DFT results

1. monoclinic MgVAsO₆ (Cm), at 4.5 gigapascals: r²SCAN unit-cell edge length a 9.072 Å, lattice parameter b 3.512 Å, cell parameter along the c axis 6.408 Å, ρ_calc 4.401 g/cc, mean NN distance 1.751 Å, smallest first-neighbour distance of arsenic 1.695 Å
2. wurtzite BeTe: GGA-PBEsol unit-cell edge length a 3.950 Å, cell parameter along the c axis 6.523 Å, ρ_calc 5.148 g/cc, mean NN distance 2.425 Å, shortest Be nearest-neighbor distance 2.425 Å [experimental value: BeTe (zincblende, F-43m): density 5.09 g/cm³ (calculated (X-ray) density)]
3. Sn3GeO8 (C2/m): GGA-PBEsol unit-cell edge length a 9.313 Å, lattice parameter b 6.282 Å, cell parameter along the c axis 4.712 Å, ρ_calc 6.707 g/cc, mean NN distance 1.968 Å, angle between the a and c axes of the conventional cell 90.22 °
4. monoclinic CrMoO₆ (P2₁/m), -0.75% (001) biaxial strain: rev-vdW-DF2 unit-cell edge length a 4.011 Å, lattice parameter b 3.548 Å, cell parameter along the c axis 13.80 Å, ρ_calc 4.124 g/cc, mean NN distance 1.709 Å, smallest first-neighbour distance of molybdenum 1.685 Å
5. SrGa2As2 (P21/c): GGA-PBEsol unit-cell edge length a 7.242 Å, lattice parameter b 9.720 Å, cell parameter along the c axis 7.454 Å, ρ_calc 5.307 g/cc, mean NN distance 2.614 Å, angle between the a and c axes of the conventional cell 116.0 ° [experimental value: SrGa2As2 (monoclinic, P2/m): density 5.175 g/cm³ (200 K, X-ray density)]
6. monoclinic Pd₃NiGe₄ (Pm), at 10 gigapascals: GGA-PBEsol unit-cell edge length a 5.528 Å, lattice parameter b 3.470 Å, cell parameter along the c axis 5.974 Å, ρ_calc 9.688 g/cc, mean NN distance 2.402 Å, smallest first-neighbour distance of germanium 2.374 Å
7. SiGe (Imm2): GGA-PBE unit-cell edge length a 3.974 Å, lattice parameter b 11.90 Å, cell parameter along the c axis 5.609 Å, ρ_calc 3.785 g/cc, mean NN distance 2.399 Å, shortest Si nearest-neighbor distance 2.367 Å
8. orthorhombic KYGa₂Sb₂ (Pmm2), at 1.5 gigapascals: GGA-PBE unit-cell edge length a 4.055 Å, lattice parameter b 4.265 Å, cell parameter along the c axis 9.707 Å, ρ_calc 5.054 g/cc, mean NN distance 2.877 Å, smallest first-neighbour distance of gallium 2.592 Å
9. WMo (Imma): GGA-PBE unit-cell edge length a 3.171 Å, lattice parameter b 4.488 Å, cell parameter along the c axis 8.983 Å, ρ_calc 14.54 g/cc, mean NN distance 2.748 Å
10. trigonal ordered Ge₀.₈₇₅Si₀.₁₂₅ (P3m1), [112̄0] axis strained uniaxially by -2.25%: GGA-PBEsol unit-cell edge length a 3.986 Å, cell parameter along the c axis 13.12 Å, ρ_calc 5.008 g/cc, mean NN distance 2.425 Å, smallest first-neighbour distance of germanium 2.410 Å, maximum first-shell Ge–neighbour separation r_max 2.470 Å
11. tetragonal Ti₃NbCo₈ (P4̄m2), [110] axis strained uniaxially by -2%: GGA-PBEsol unit-cell edge length a 4.613 Å, cell parameter along the c axis 6.610 Å, ρ_calc 8.360 g/cc, mean NN distance 2.424 Å, smallest first-neighbour distance of titanium 2.673 Å, maximum first-shell Ti–neighbour separation r_max 2.857 Å
12. orthorhombic ordered LiCl₀.₈Br₀.₂ (Immm), at 10 gigapascals: GGA-PBEsol unit-cell edge length a 3.405 Å, lattice parameter b 4.820 Å, cell parameter along the c axis 17.01 Å, ρ_calc 3.050 g/cc, mean NN distance 2.372 Å, smallest first-neighbour distance of bromine 2.410 Å
13. rock salt PbTe: GGA-PBEsol unit-cell edge length a 6.435 Å, ρ_calc 8.347 g/cc, mean NN distance 3.217 Å, smallest first-neighbour distance of lead 3.217 Å, maximum first-shell Pb–neighbour separation r_max 3.217 Å [experimental value: a = 6.462 Å (298 K), density 8.16 g/cm³ (300 K)]
14. triclinic ordered Hf₀.₅Ti₀.₅Br₂.₅Cl₁.₅ (P1): PBE+D3(BJ) unit-cell edge length a 6.202 Å, lattice parameter b 6.363 Å, cell parameter along the c axis 7.664 Å, ρ_calc 4.171 g/cc, mean NN distance 2.411 Å, smallest first-neighbour distance of chlorine 2.190 Å
15. orthorhombic ordered InP₀.₂₅As₀.₂₅Sb₀.₅ (Pmm2): GGA-PBEsol unit-cell edge length a 4.424 Å, lattice parameter b 4.424 Å, cell parameter along the c axis 12.48 Å, ρ_calc 5.497 g/cc, mean NN distance 2.685 Å
16. tetragonal LuSi₂NbO₈ (I4̄m2), -3% (001) biaxial strain: GGA-PBEsol unit-cell edge length a 6.394 Å, cell parameter along the c axis 6.046 Å, ρ_calc 6.073 g/cc, mean NN distance 1.693 Å, smallest first-neighbour distance of lutetium 2.083 Å, maximum first-shell Lu–neighbour separation r_max 2.334 Å
17. 27R-SiC: GGA-PBEsol unit-cell edge length a 3.080 Å, cell parameter along the c axis 68.04 Å, ρ_calc 3.216 g/cc, mean NN distance 1.886 Å [experimental value: a = 3.08, c = 68 Å (27R), density 3.21 g/cm³ (27R)]
18. Cu2CdSnO4 (P4mm): rVV10 unit-cell edge length a 3.879 Å, cell parameter along the c axis 7.746 Å, ρ_calc 6.015 g/cc, mean NN distance 2.046 Å
19. triclinic K₄MnSi₂O₇ (P1̄): PBE+U unit-cell edge length a 6.308 Å, lattice parameter b 6.675 Å, cell parameter along the c axis 6.943 Å
20. CoPt2Ni3Si6 (P4mm), -1% biaxial strain in the (001) plane: GGA-PBEsol unit-cell edge length a 3.196 Å, cell parameter along the c axis 14.38 Å, ρ_calc 8.970 g/cc, mean NN distance 2.330 Å, smallest first-neighbour distance of silicon 2.242 Å, maximum first-shell Si–neighbour separation r_max 2.792 Å
21. hexagonal KSn₂SbF₂ (P6̄m2), at 2 gigapascals: GGA-PBEsol unit-cell edge length a 3.829 Å, cell parameter along the c axis 10.52 Å, ρ_calc 5.426 g/cc, mean NN distance 2.784 Å, mean Sb-site bond distance (CN = 6) 2.960 Å
22. SnGe2Si (Cm): GGA-PBE unit-cell edge length a 13.84 Å, lattice parameter b 4.180 Å, cell parameter along the c axis 7.247 Å, ρ_calc 4.698 g/cc, mean NN distance 2.505 Å, angle between the a and c axes of the conventional cell 99.95 °
23. alpha-Ga₂O₃ (R3̄c), [0001] axis strained uniaxially by +1%: r²SCAN unit-cell edge length a 4.987 Å, cell parameter along the c axis 13.61 Å, ρ_calc 6.372 g/cc, mean NN distance 1.935 Å, smallest first-neighbour distance of oxygen 1.935 Å, maximum first-shell O–neighbour separation r_max 2.079 Å [experimental value: unstrained Ga2O3 (corundum, R-3c): a = 4.982, c = 13.439 Å, density 6.44 g/cm³ (calculated from unit cell)]
24. hexagonal Mg₃Mn₃Al₇ (P6₃/mmc): GGA-PBE unit-cell edge length a 7.841 Å, cell parameter along the c axis 7.936 Å